Computed values

r2SCAN predicts that a free-standing 3.01 nm thick (110) film of CoSi2 (space group Fm-3m) (16 atomic layers, 300 K, current along [1-10], by projection on atomic spheres) has a share of the ballistic conductance (layer 7 from the top, Co/Si) of 6.2 % and a share of the ballistic conductance (layer 8 from the top, Co/Si) of 6.6 %.
r2SCAN gives a substrate-free layer, 3.04 nm thick, parallel to the (110) plane of Al1 Ni1 (space group Pm-3m) (15 layers of atoms, upper face decorated with ordered oxygen adatoms (8.6 nm⁻²), J ∥ [001], T = 300 K, decomposed by projected weight in spheres around the atoms) a share of the ballistic conductance (layer 12 from the top, Al/Ni) of 6.7 %, a share of the ballistic conductance (layer 13 from the top, Al/Ni) of 7.3 %, a share of the ballistic conductance (layer 14 from the top, Al/Ni) of 7.3 % and a share of the ballistic conductance (layer 15 from the top, Al/Ni) of 8.1 %.